PBEsol run on H migration along the hcp Ru (10-13)[1-210] symmetric tilt GB (remark: the same calculation in r2SCAN missed its lab check) finished: migration barrier of the interstitial H (along [1-210]) = 0.50 eV, migration barrier of the interstitial H (along [30-3-2]) = 1.01 eV
r2SCAN on r2SCAN+rVV10 geometries run on amorphous SiO2 with 4.1 OH per nm², Cl atom (in ClP; bonded to P) of the adsorbed product of the step O-H* + O-PCl2* → (O)2PCl* + HCl (earlier: PCl3 binds at O-H and loses Cl as HCl), coverage 0.69 per nm² (remark: one small patch, and a learned potential made the glass; the surface is metastable, as it has a lower form; the product may have lower forms) finished: Bader charge of Cl (ground state) = -0.56 e, Bader charge of Cl (with the core hole, counting its charge) = 0.11 e, adsorbate's gain of Bader electrons with the core hole (which overstates the charge transfer) = 0.23